Simulation summary

| Compound | System | Theory | Remark | Result |
|---|---|---|---|---|
| unsupported (100) nanosheet comprising 2 cationic layers of m-ZrO₂ (P21/c) | clean surface | one-shot HSE06 on r²SCAN+rVV10 orbitals and geometries | not checked against measurements; the k-mesh can miss a band edge | average ionization potential of the two surfaces 8.37 eV; electron affinity χ (two-surface average) 3.31 eV; calculated bandgap energy (counting any surface states) 5.06 eV |
| slab model of the tetragonal HfO₂ (100) surface (P42/nmc, free-standing, 8 cation layers) | orientation given for a 3.6 × 3.6 × 5.2 Å bulk cell, top and bottom each with 2 × (O exchanged for 2 F) per 37 Å² | one-shot HSE06 on r²SCAN+rVV10 orbitals and geometries | not checked against measurements; it may have no barrier to the lower form; only metastable; the k-mesh can miss a band edge | average ionization potential of the two surfaces 10.73 eV; electron affinity χ (two-surface average) 4.14 eV; calculated bandgap energy (counting any surface states) 6.59 eV |
| slab model of the orthorhombic Pca21 Hf₀.₅Zr₀.₅O₂ (010) surface (free-standing, 6 cation layers) | Ps along c, interleaved Hf and Zr atomic layers, double-sided HCl adsorption, 2 per side per 27 Å² cell | one-shot HSE06 on r²SCAN+rVV10 orbitals and geometries | this method missed its lab check; sensitive to the arrangement of H; the k-mesh can miss a band edge | ionisation energy I from bulk Ev (mean of top and bottom faces) 9.48 eV |
| free-standing rutile (P42/mnm) GeO₂(101) slab with 2 cation layers | clean surface | HSE06 on r²SCAN+rVV10 geometries | not checked against measurements; the film left that phase as it relaxed, and what it became depends on the search; the k-mesh can miss a band edge | average ionization potential of the two surfaces 9.43 eV; electron affinity χ (two-surface average) 4.17 eV; calculated bandgap energy (counting any surface states) 5.26 eV |